First-principles data

diamond cubic silicon, V<sub>Si</sub>-Li<sub>i</sub> pair, N↑ − N↓ equivalent to 3 μB at q = 0 and 2 μB at q = -1 by HISS (remark: the spin is unsure; such values missed their lab check) → E<sub>rel</sub> (q = 0, from the q = -1 geometry) 0.19 eV, Huang–Rhys S of the final charge state 0 after a vertical transition at the geometry of charge state -1 9.9, effective phonon energy ħΩ in charge state 0, along the 0/-1 configuration coordinate 19 meV, E<sub>rel</sub> (q = -1, from the q = 0 geometry) 0.23 eV, Huang–Rhys S of the final charge state -1 after a vertical transition at the geometry of charge state 0 9.5, effective phonon energy ħΩ in charge state -1, along the 0/-1 configuration coordinate 24 meV
β-gallia (space group C2/m), V<sub>O</sub>-V<sub>O</sub> pair, first O site 3-coordinate by Ga, mean 1.91 Å, second O site 4-coordinate by Ga, mean 2.01 Å, spin-only moments 1 μB (charge +3) and 0 μB (charge +2), charge +2 in a higher-lying local minimum by DD-r2SCAN (remark: one charge is never the lowest (negative U); the pair isn't bound at some charges; such values missed their lab check) → E<sub>rel</sub> (q = +3, from the q = +2 geometry) 1.45 eV, Huang–Rhys S of the final charge state +3 after a vertical transition at the geometry of charge state +2 46, effective phonon energy ħΩ in charge state +3, along the +3/+2 configuration coordinate 27 meV, E<sub>rel</sub> (q = +2, from the q = +3 geometry) 1.46 eV, Huang–Rhys S of the final charge state +2 after a vertical transition at the geometry of charge state +3 57, effective phonon energy ħΩ in charge state +2, along the +3/+2 configuration coordinate 22 meV
α-quartz silicon dioxide (space group P3<sub>2</sub>21), Br<sub>O</sub>, N↑ − N↓ equivalent to 1 μB at q = 0 and 0 μB at q = -1 by HISS (remark: such values missed their lab check) → E<sub>rel</sub> (q = 0, from the q = -1 geometry) 2.85 eV, Huang–Rhys S of the final charge state 0 after a vertical transition at the geometry of charge state -1 120, effective phonon energy ħΩ in charge state 0, along the 0/-1 configuration coordinate 21 meV, E<sub>rel</sub> (q = -1, from the q = 0 geometry) 1.97 eV, Huang–Rhys S of the final charge state -1 after a vertical transition at the geometry of charge state 0 66, effective phonon energy ħΩ in charge state -1, along the 0/-1 configuration coordinate 26 meV
4H-silicon carbide, Cr<sub>Si</sub>, at a cubic (k) Si lattice site, total spin moment 3 μB in the -1 charge state and 4 μB in the -2 charge state by r²SCAN (remark: one charge would lose its carrier to a band; such values missed their lab check) → E<sub>rel</sub> (q = -1, from the q = -2 geometry) 0.28 eV, Huang–Rhys S of the final charge state -1 after a vertical transition at the geometry of charge state -2 3.5, effective phonon energy ħΩ in charge state -1, along the -1/-2 configuration coordinate 69 meV, E<sub>rel</sub> (q = -2, from the q = -1 geometry) 0.27 eV, Huang–Rhys S of the final charge state -2 after a vertical transition at the geometry of charge state -1 3.4, effective phonon energy ħΩ in charge state -2, along the -1/-2 configuration coordinate 66 meV
β-silicon nitride (space group P6<sub>3</sub>/m), Cr<sub>Si</sub>, N↑ − N↓ equivalent to 3 μB at q = -1 and 4 μB at q = -2 by HISS (remark: such values missed their lab check) → E<sub>rel</sub> (q = -1, from the q = -2 geometry) 0.86 eV, Huang–Rhys S of the final charge state -1 after a vertical transition at the geometry of charge state -2 12, effective phonon energy ħΩ in charge state -1, along the -1/-2 configuration coordinate 63 meV, E<sub>rel</sub> (q = -2, from the q = -1 geometry) 0.84 eV, Huang–Rhys S of the final charge state -2 after a vertical transition at the geometry of charge state -1 12, effective phonon energy ħΩ in charge state -2, along the -1/-2 configuration coordinate 60 meV
monoclinic HfO2 (space group P21/c), interstitial Ir, net spin 1 μB at charge 0 and 0 μB at charge -1, in a metastable form at charge 0 by HISS (remark: one charge is never the lowest (negative U); such values missed their lab check) → E<sub>rel</sub> (q = 0, from the q = -1 geometry) 1.12 eV, Huang–Rhys S of the final charge state 0 after a vertical transition at the geometry of charge state -1 32, effective phonon energy ħΩ in charge state 0, along the 0/-1 configuration coordinate 29 meV, E<sub>rel</sub> (q = -1, from the q = 0 geometry) 1.20 eV, Huang–Rhys S of the final charge state -1 after a vertical transition at the geometry of charge state 0 33, effective phonon energy ħΩ in charge state -1, along the 0/-1 configuration coordinate 31 meV
wurtzite gallium(III) nitride, Si<sub>N</sub>, spin-polarized, total moment 1 μB at charge state +2 and 2 μB at charge state +1, not the lowest-energy structure but a metastable one at charge state +1 by DD-r2SCAN (remark: it has rearranged away from the named sites; one charge is never the lowest (negative U); the same atoms are lower as another defect; such values missed their lab check) → E<sub>rel</sub> (q = +2, from the q = +1 geometry) 0.69 eV, Huang–Rhys S of the final charge state +2 after a vertical transition at the geometry of charge state +1 27, effective phonon energy ħΩ in charge state +2, along the +2/+1 configuration coordinate 21 meV, E<sub>rel</sub> (q = +1, from the q = +2 geometry) 0.85 eV, Huang–Rhys S of the final charge state +1 after a vertical transition at the geometry of charge state +2 30, effective phonon energy ħΩ in charge state +1, along the +2/+1 configuration coordinate 25 meV
InGaZnO<sub>4</sub> (IGZO) (space group P2/m), V<sub>Ga</sub>, cation-ordered cell, M = 0 μB at charge -1, M = 1 μB at charge -2, metastable structure in charge state -1 by HISS (remark: one charge is never the lowest (negative U); the same atoms are lower as another defect; a lower electronic state was found; one charge would lose its carrier to a band; such values missed their lab check) → E<sub>rel</sub> (q = -1, from the q = -2 geometry) 0.78 eV, Huang–Rhys S of the final charge state -1 after a vertical transition at the geometry of charge state -2 23, effective phonon energy ħΩ in charge state -1, along the -1/-2 configuration coordinate 26 meV, E<sub>rel</sub> (q = -2, from the q = -1 geometry) 0.97 eV, Huang–Rhys S of the final charge state -2 after a vertical transition at the geometry of charge state -1 28, effective phonon energy ħΩ in charge state -2, along the -1/-2 configuration coordinate 29 meV
alpha-aluminium oxide, S<sub>O</sub>, spin-polarized, total moment 1 μB at charge state +3 and 0 μB at charge state +2, not the lowest-energy structure but a metastable one at charge state +2 by r²SCAN (remark: it has rearranged away from the named sites; one charge is never the lowest (negative U); such values missed their lab check) → E<sub>rel</sub> (q = +3, from the q = +2 geometry) 1.50 eV, E<sub>rel</sub> (q = +2, from the q = +3 geometry) 2.71 eV
zinc-blende SiGe (space group F-43m), Mn on Si's site, an ordered alloy, net spin 3 μB at charge 0 and 4 μB at charge -1 by r²SCAN (remark: may be a broken-symmetry spin state; such values missed their lab check) → E<sub>rel</sub> (q = 0, from the q = -1 geometry) 0.04 eV, Huang–Rhys S of the final charge state 0 after a vertical transition at the geometry of charge state -1 4.6, effective phonon energy ħΩ in charge state 0, along the 0/-1 configuration coordinate 9 meV, E<sub>rel</sub> (q = -1, from the q = 0 geometry) 0.06 eV, Huang–Rhys S of the final charge state -1 after a vertical transition at the geometry of charge state 0 4.4, effective phonon energy ħΩ in charge state -1, along the 0/-1 configuration coordinate 13 meV